tungsten, (110)-cut slab, ~11 Å thick; GGA-PBEsol; lattice constant a: 3.152 Å; lattice constant b: 4.458 Å; mean distance to the nearest neighbour: 2.681 Å; height between the outermost atoms: 8.789 Å
rock-salt BaS [Fm-3m], neutral S vacancy, 32-atom cell; MS2 (remark: doubtful: the moment doesn't fit the electron count, so bands are partly filled on this k-mesh); net spin moment of the cell: 0.750 μB; largest spin moment on one atom: 0.012 μB